DFT results

GaAl2As3 [P3m1], +2% biaxial strain in the (11-20) plane, other dimensions held by r²SCAN => average nearest-neighbor distance 2.481 angstrom, minimum first-shell coordination distance d_min of Ga 2.483 angstrom, longest center-to-vertex distance in the Ga coordination polyhedron 2.503 angstrom
Hf2VCN2 [P3m1], at the lattice parameters of Hf2ZrCN2 by GGA-PBE => average nearest-neighbor distance 2.221 angstrom, average nearest-neighbor distance at the 6-coordinate V site 2.293 angstrom
TiNi2Sb [P63/mmc], at the lattice parameters of HfNi2Sb by GGA-PBEsol => average nearest-neighbor distance 2.548 angstrom, average nearest-neighbor distance at the 14-coordinate Ti site 2.913 angstrom
HfTi3O8 [I-42m], on the lattice of HfZr3O8 by GGA-PBEsol => average nearest-neighbor distance 1.944 angstrom, average nearest-neighbor distance at the 4-coordinate Ti site 1.942 angstrom
MoSSe [P-6m2], [1-100]–[11-20] shear strain: +3.6% by PBE+D3(BJ) => average nearest-neighbor distance 2.451 angstrom, minimum first-shell coordination distance d_min of Mo 2.399 angstrom, longest center-to-vertex distance in the Mo coordination polyhedron 2.528 angstrom
WNb6 [Fmmm], +2.4% [100] uniaxial strain, lateral dimensions fixed by GGA-PBEsol => average nearest-neighbor distance 2.800 angstrom, minimum first-shell coordination distance d_min of W 2.782 angstrom, longest center-to-vertex distance in the W coordination polyhedron 2.814 angstrom
InGaAlP3 [P3m1], +3% equibiaxial strain in (0001), other strain components zero by GGA-PBEsol => average nearest-neighbor distance 2.417 angstrom, minimum first-shell coordination distance d_min of P 2.370 angstrom, longest center-to-vertex distance in the P coordination polyhedron 2.576 angstrom
Ta4AlC3 [P63/mmc], +2.4% equibiaxial strain in (0001), other strain components zero by r²SCAN => average nearest-neighbor distance 2.306 angstrom, minimum first-shell coordination distance d_min of Ta 2.195 angstrom, longest center-to-vertex distance in the Ta coordination polyhedron 2.279 angstrom
RuAsI [P-6m2], on the lattice of MoAsI by rev-vdW-DF2 => average nearest-neighbor distance 2.629 angstrom, average nearest-neighbor distance at the 6-coordinate Ru site 2.629 angstrom
Co3Ni2Si10 [C2/m], [010]–[001] shear strain: +1.5% by DFT-LDA => average nearest-neighbor distance 2.276 angstrom, minimum first-shell coordination distance d_min of Co 2.262 angstrom, longest center-to-vertex distance in the Co coordination polyhedron 2.312 angstrom
Fe3CoNi2 [P4/mmm], +2% equibiaxial strain in (001), other strain components zero by GGA-PBE => average nearest-neighbor distance 2.543 angstrom, minimum first-shell coordination distance d_min of Ni 2.547 angstrom, longest center-to-vertex distance in the Ni coordination polyhedron 2.568 angstrom
Au10SnBi [C2], +1.6% [100] uniaxial strain, lateral dimensions fixed by GGA-PBE => average nearest-neighbor distance 2.924 angstrom, minimum first-shell coordination distance d_min of Sn 2.955 angstrom, longest center-to-vertex distance in the Sn coordination polyhedron 3.074 angstrom
B2NAs [P-3m1], on the lattice of B2NP by rev-vdW-DF2 => average nearest-neighbor distance 1.914 angstrom, average nearest-neighbor distance at the 6-coordinate As site 2.220 angstrom
WO3 [Pm-3m], +1.6% biaxial strain in the (110) plane, other dimensions held by DFT-LDA => average nearest-neighbor distance 1.901 angstrom
SnTi2O6 [C222], at the lattice parameters of GeTi2O6 by GGA-PBE => average nearest-neighbor distance 1.801 angstrom, average nearest-neighbor distance at the 4-coordinate Sn site 1.923 angstrom
HgGaSSe, sheet by GGA-PBEsol => average nearest-neighbor distance 2.497 angstrom, separation of the outermost nuclei along the surface normal 4.612 angstrom, lattice parameter a 3.941 angstrom, average nearest-neighbor distance at the 4-coordinate Hg site 2.489 angstrom
B20 RuSi, +1.5% equibiaxial strain in (001), other strain components zero by GGA-PBEsol => average nearest-neighbor distance 2.390 angstrom, minimum first-shell coordination distance d_min of Ru 2.390 angstrom, longest center-to-vertex distance in the Ru coordination polyhedron 2.906 angstrom
HfNbN2 [P3m1], on the lattice of TiNbN2 by GGA-PBE => average nearest-neighbor distance 1.982 angstrom, average nearest-neighbor distance at the 4-coordinate Hf site 2.025 angstrom
ordered W0.5Mo0.5 [Cmmm], +2% equibiaxial strain in (100), other strain components zero by GGA-PBEsol => average nearest-neighbor distance 2.757 angstrom, minimum first-shell coordination distance d_min of W 2.757 angstrom, longest center-to-vertex distance in the W coordination polyhedron 2.762 angstrom
ordered Ba0.5Sr0.5HfO3 [Fm-3m], at the lattice parameters of BaSrTi2O6 by GGA-PBEsol => average nearest-neighbor distance 2.129 angstrom, average nearest-neighbor distance at the 6-coordinate Hf site 1.966 angstrom
RbSn2AsBr2 [P-6m2], [1-100]–[11-20] shear strain: +1.5% by GGA-PBEsol => average nearest-neighbor distance 3.103 angstrom, minimum first-shell coordination distance d_min of As 2.936 angstrom, longest center-to-vertex distance in the As coordination polyhedron 2.953 angstrom
ordered W0.5Mo0.5S2 [R3m], +3% [11-20] uniaxial strain, lateral dimensions fixed by PBE+D3(BJ) => average nearest-neighbor distance 2.400 angstrom, minimum first-shell coordination distance d_min of S 2.396 angstrom, longest center-to-vertex distance in the S coordination polyhedron 2.424 angstrom
MnFe2Pt4Ni5 [Pmm2], +3% [100] uniaxial strain, lateral dimensions fixed by GGA-PBEsol => average nearest-neighbor distance 2.553 angstrom, minimum first-shell coordination distance d_min of Ni 2.440 angstrom, longest center-to-vertex distance in the Ni coordination polyhedron 2.751 angstrom
ordered Sn0.5Si0.5O2 [Cmmm], +1.5% equibiaxial strain in (001), other strain components zero by GGA-PBE => average nearest-neighbor distance 1.874 angstrom, minimum first-shell coordination distance d_min of Sn 2.047 angstrom, longest center-to-vertex distance in the Sn coordination polyhedron 2.144 angstrom